Simulation summary

- LaPt2PdSi2 (P-3m1), (10-10) surface, 10.9 Å film: PBEsol DOS near EF (about ±0.2 eV) 0.476 states/eV per atom
- GaCu4Y5 (P4/mmm): LDA DOS near EF (about ±0.2 eV) 0.644 states/eV per atom
- (100) Ag4ScY surface (Cmmm), d_slab = 5.1 Å: r2SCAN+rVV10 DOS near EF (about ±0.2 eV) 0.884 states/eV per atom
- Ag4Zn (C2/m): AM05 DOS near EF (about ±0.2 eV) 0.260 states/eV per atom
- (100) MoHfGe surface (Pnma), d_slab = 10.4 Å: BEEF-vdW DOS near EF (about ±0.2 eV) 0.606 states/eV per atom
- SnGaTe (R-3m): HSE06+D3(BJ) DOS near EF (about ±0.2 eV) 0.025 states/eV per atom
- monoclinic VTe2, atomically thin sheet, 2-layer: HSE03 DOS near EF (about ±0.2 eV) 0.275 states/eV per atom, electron spin polarization in an energy window around EF -18.89 %, maximum local spin moment 2.077 μ_B
- (101) CuAg9 surface (P4/mmm), d_slab = 11.3 Å: r2SCAN DOS near EF (about ±0.2 eV) 0.269 states/eV per atom
- (10-11) AlB2-type TbB2 surface, d_slab = 9.0 Å: PBEsol DOS near EF (about ±0.2 eV) 1.903 states/eV per atom, electron spin polarization in an energy window around EF -82.30 %, maximum local spin moment 6.023 μ_B
- SnVSSe3 (Pm), atomically thin sheet, 2-layer: rev-vdW-DF2 DOS near EF (about ±0.2 eV) 0.562 states/eV per atom, maximum local spin moment 1.005 μ_B
- (11-20) Ni3Pd surface (R-3m), d_slab = 3.9 Å: HSE06 DOS near EF (about ±0.2 eV) 0.255 states/eV per atom, electron spin polarization in an energy window around EF -1.81 %, maximum local spin moment 1.227 μ_B
- InRh2Pu2 (P4/mbm): PBEsol DOS near EF (about ±0.2 eV) 2.723 states/eV per atom, electron spin polarization in an energy window around EF 82.16 %, maximum local spin moment 4.561 μ_B
- (010) FeSb2 surface (Pnnm), d_slab = 16.1 Å: PBEsol (remark: doubtful) DOS near EF (about ±0.2 eV) 0.667 states/eV per atom
- Ga2In2PSb3 (R-3m): OFR2 DOS near EF (about ±0.2 eV) 0.478 states/eV per atom
- (100) PdNbTa surface (P4/nmm), d_slab = 8.2 Å: HSEsol+SOC DOS near EF (about ±0.2 eV) 0.607 states/eV per atom
- (110) NaCl-type BiPu surface, d_slab = 6.7 Å: r2SCAN (remark: not the ground state; doubtful: the cell isn't fully relaxed) DOS near EF (about ±0.2 eV) 1.404 states/eV per atom, electron spin polarization in an energy window around EF 84.55 %, maximum local spin moment 5.234 μ_B
- HfCuGe2 (P4/nmm), (101) surface, 3.5 Å film: rev-vdW-DF2 DOS near EF (about ±0.2 eV) 0.565 states/eV per atom
- (101) Zn4PtHf5 surface (P4/mmm), d_slab = 9.7 Å: PBEsol DOS near EF (about ±0.2 eV) 0.858 states/eV per atom
- Pd8Cu3 (C2/m), (001) surface, 9.4 Å film: r2SCAN DOS near EF (about ±0.2 eV) 1.351 states/eV per atom
- (101) WTl2Br6 surface (I4/m), d_slab = 5.9 Å: PBEsol DOS near EF (about ±0.2 eV) 1.137 states/eV per atom
- CuIrZr (Cmcm): r2SCAN+SOC DOS near EF (about ±0.2 eV) 0.552 states/eV per atom
- Zn3NiZr4 (P4/mmm): PBEsol DOS near EF (about ±0.2 eV) 0.825 states/eV per atom, G_VRH 28.96 GPa, aggregate Young's modulus Y (VRH) 80.62 GPa, elastic modulus C11 153.1 GPa, elastic modulus C12 109.7 GPa, elastic modulus C13 112.1 GPa
- TiDyGe, slab model of the (001) surface, thickness ≈ 8 Å, Sc substituted for the outermost Dy: rev-vdW-DF2+U DOS near EF (about ±0.2 eV) 0.908 states/eV per atom, maximum local spin moment 0.001 μ_B
- La2RuPd (Fm-3m): r2SCAN DOS near EF (about ±0.2 eV) 0.568 states/eV per atom, mean Fermi speed 3.879 10⁵ m/s
- (11-20) AgPd2La3 surface (R-3c), d_slab = 11.5 Å: HSE06 DOS near EF (about ±0.2 eV) 0.755 states/eV per atom
- MoCu (P4/mmm), (101) surface, 8.7 Å film: HSE06 DOS near EF (about ±0.2 eV) 0.532 states/eV per atom
- AlRh2Nb, slab model of the (110) surface, thickness ≈ 8 Å, Ga substituted for the outermost Al: r2SCAN DOS near EF (about ±0.2 eV) 0.843 states/eV per atom
- PdAg5 (Cmmm), (100) surface, 6.1 Å film: r2SCAN+SOC DOS near EF (about ±0.2 eV) 0.309 states/eV per atom
- (100) Nb2ZrHfSi2 surface (I4mm), d_slab = 3.8 Å: vdW-DF3-opt1 DOS near EF (about ±0.2 eV) 1.391 states/eV per atom
- (11-20) NbZr3C2N2 surface (P-6m2), d_slab = 7.9 Å: HSE06 DOS near EF (about ±0.2 eV) 0.345 states/eV per atom
- Sn3IrCa (I4mm): r2SCAN+SOC DOS near EF (about ±0.2 eV) 0.374 states/eV per atom
- Nb5Al3, (101) film, about 11 Å thick: PBEsol DOS near EF (about ±0.2 eV) 0.897 states/eV per atom